DFT results

LiTa2NbO8 (Cm) / r2SCAN+D3(BJ)-ATM (remark: doubtful: it includes the strain energy of another functional's geometry) / ΔH$_{mix}$ relative to LiNb$_3$O$_8$ (Cm) and LiTa$_3$O$_8$ (Cm) 8.647 meV per atom
LiTaNb$_2$O$_8$ (Cm, no. 8) / HSE06 (remark: doubtful: it includes the strain energy of another functional's geometry) / ΔH$_{mix}$ relative to LiNb$_3$O$_8$ (Cm) and LiTa$_3$O$_8$ (Cm) 9.871 meV per atom